First-principles data

HISS run on Ga5PtRh4 (#123), (110) facet, slab thickness = 8.3 Å finished: workfunction = 4.81 eV
r2SCAN+SOC run on IrCa6Sr2 (#225), (111) facet, slab thickness = 6.5 Å finished: workfunction = 2.71 eV
DFT-PBEsol run on GaLa4Sb (#15), (100) facet, slab thickness = 4.1 Å finished: workfunction = 2.94 eV
vdW-DF-C09 run on ScCl (#166), two-dimensional structure, number of layers: 1 finished: workfunction = 4.48 eV